Computed values

AuAg3Co3Rh (P-4m2) by DFT (PBEsol) → reflectance at 589 nm 66.46 %, refractive index at 589 nm 2.249, extinction coefficient at 589 nm 4.033, refractive index at 193 nm 1.226, extinction coefficient at 193 nm 1.516
Co2TiTa (Pmmm), P4/mmm order by r2SCAN meta-GGA (remark: doubtful: the cells may be in different spin or electronic states, so their differences needn't come from the stated change) → reflectance at 589 nm 49.02 %, refractive index at 589 nm 4.011, extinction coefficient at 589 nm 2.523, refractive index at 193 nm 0.944, extinction coefficient at 193 nm 2.674
ScAl2C6 (P6/mmm), on the lattice of ScAl2B6 by r2SCAN meta-GGA → reflectance at 589 nm 68.46 %, refractive index at 589 nm 3.012, extinction coefficient at 589 nm 4.702, refractive index at 193 nm 1.420, extinction coefficient at 193 nm 2.136
titanite-type CaGe2O5 (C2/c) by HSE06+BSE → reflectance at 589 nm 10.49 %, refractive index at 589 nm 1.958